Q: What does G0W0@ωB97X-D3(BJ)//ωB97X-D3(BJ) give for gaseous Ru(CO)(tBu-dad) (name: carbonyl(1,4-di-tert-butyl-1,4-diazabutadiene)ruthenium) (remark: not checked against measurements; a ground state's spin is unsure)?
A: The binding energy of occupied level 19 counted down from the HOMO, degenerate levels counted once is 15.0 eV, the binding energy of occupied level 20 counted down from the HOMO, degenerate levels counted once is 15.4 eV, the binding energy of occupied level 21 counted down from the HOMO, degenerate levels counted once is 15.7 eV, the binding energy of occupied level 22 counted down from the HOMO, degenerate levels counted once is 16.6 eV, the binding energy of occupied level 23 counted down from the HOMO, degenerate levels counted once is 16.9 eV and the binding energy of occupied level 24 counted down from the HOMO, degenerate levels counted once is 17.4 eV.

Q: What does G0W0@ωB97X-D3(BJ)//ωB97X-D3(BJ) give for gaseous BCl(OiPr) (name: chloro(isopropoxo)boron) (remark: not checked against measurements)?
A: The binding energy of occupied level 19 counted down from the HOMO, degenerate levels counted once is 25.7 eV and the binding energy of occupied level 20 counted down from the HOMO, degenerate levels counted once is 32.3 eV.

Task: estimate the G0W0@ωB97X-D3(BJ)//ωB97X-D3(BJ) result for gaseous W(OMe)3 (name: trimethoxotungsten) (remark: not checked against measurements).
Answer: binding energy of occupied level 19 counted down from the HOMO, degenerate levels counted once 22.7 eV, binding energy of occupied level 20 counted down from the HOMO, degenerate levels counted once 30.0 eV and binding energy of occupied level 21 counted down from the HOMO, degenerate levels counted once 30.8 eV

Task: estimate the G0W0@ωB97X-D3(BJ)//ωB97X-D3(BJ) result for gaseous Ir(MeCp) (name: (methylcyclopentadienyl)iridium) (remark: not checked against measurements).
Answer: binding energy of occupied level 19 counted down from the HOMO, degenerate levels counted once 18.2 eV, binding energy of occupied level 20 counted down from the HOMO, degenerate levels counted once 21.5 eV, binding energy of occupied level 21 counted down from the HOMO, degenerate levels counted once 22.6 eV, binding energy of occupied level 22 counted down from the HOMO, degenerate levels counted once 23.9 eV and binding energy of occupied level 23 counted down from the HOMO, degenerate levels counted once 27.0 eV

Q: What does G0W0@ωB97X-D3(BJ)//ωB97X-D3(BJ) give for gaseous acnac (name: the neutral radical of the 4-methylamino-3-penten-2-onato ligand) (remark: not checked against measurements)?
A: The binding energy of occupied level 19 counted down from the HOMO, degenerate levels counted once is 17.2 eV, the binding energy of occupied level 20 counted down from the HOMO, degenerate levels counted once is 18.8 eV, the binding energy of occupied level 21 counted down from the HOMO, degenerate levels counted once is 22.0 eV, the binding energy of occupied level 22 counted down from the HOMO, degenerate levels counted once is 22.9 eV, the binding energy of occupied level 23 counted down from the HOMO, degenerate levels counted once is 24.0 eV and the binding energy of occupied level 24 counted down from the HOMO, degenerate levels counted once is 24.8 eV.

Q: What does G0W0@ωB97X-D3(BJ)//ωB97X-D3(BJ) give for gaseous Mo(cod)(CO) (name: carbonyl(1,5-cyclooctadiene)molybdenum) (remark: not checked against measurements)?
A: The binding energy of occupied level 19 counted down from the HOMO, degenerate levels counted once is 18.0 eV, the binding energy of occupied level 20 counted down from the HOMO, degenerate levels counted once is 19.3 eV, the binding energy of occupied level 21 counted down from the HOMO, degenerate levels counted once is 21.6 eV, the binding energy of occupied level 22 counted down from the HOMO, degenerate levels counted once is 24.1 eV, the binding energy of occupied level 23 counted down from the HOMO, degenerate levels counted once is 25.6 eV and the binding energy of occupied level 24 counted down from the HOMO, degenerate levels counted once is 32.8 eV.

Task: estimate the G0W0@ωB97X-D3(BJ)//ωB97X-D3(BJ) result for gaseous Si(CH2Ph)(OMe)3 (name: (benzyl)trimethoxysilane).
Answer: binding energy of occupied level 19 counted down from the HOMO, degenerate levels counted once 19.0 eV and binding energy of occupied level 20 counted down from the HOMO, degenerate levels counted once 19.6 eV